| formula | system | functional | remark | result |
|---|---|---|---|---|
| InGaZnO4 quenched into the amorphous state at 270 K ps⁻¹ | O atom (bonded to 1 In and 3 Zn; to 2 In and 2 Zn without the defect; 2.92 Å from the defect) at an O vacancy holding one H (charge -1; as H on metal; the missing O was bonded to 1 In, 1 Ga and 1 Zn; nearest metals Zn at 1.5 Å, Ga at 2.0 Å, In at 2.8 Å, In at 3.2 Å and Ga at 3.3 Å) | r²SCAN | such values missed their lab check; a learned potential made the glass; it may ionize in a larger cell; metals trap two of the electrons, and in HSE06 such forms are almost never as stable as charge +1 | C_Q(¹⁷O) 3.04 MHz; ηQ 0.70 |
| amorphous In-Ga-Zn oxide (In:Ga:Zn = 1:1:2) | O atom (neighbours Ga at 1.88 Å (which has 4 O), Zn at 1.96 Å (4 O), In at 2.16 Å (4 O), Zn at 2.28 Å (4 O); 2.61 Å from the defect) at an O vacancy holding one H (charge +1; as H on metal; the missing O was bonded to 1 In, 1 Ga and 1 Zn; nearest metals Ga at 1.6 Å, In at 2.1 Å, Zn at 2.4 Å, Zn at 3.2 Å and Zn at 3.3 Å) | HSE06 on r2SCAN geometries | such values missed their lab check; a learned potential made the glass | C_Q(¹⁷O) -3.15 MHz; ηQ 0.75 |
| indium gallium oxide (amorphous, 1 In per 1 Ga) | O atom (bonded to 1 In and 2 Ga; 1.70 Å from the defect) at interstitial H (charge -1; as a hydroxyl; nearest metals Ga at 2.5 Å, Ga at 2.5 Å, Ga at 2.5 Å, In at 2.5 Å and Ga at 3.1 Å) | LAK on r2SCAN geometries | such values missed their lab check; a learned potential made the glass; metals trap two of the electrons, and in HSE06 such forms are almost never as stable as charge +1; includes a lasting rearrangement of the glass; the sign means little, as η is near 1 | C_Q(¹⁷O) 3.47 MHz |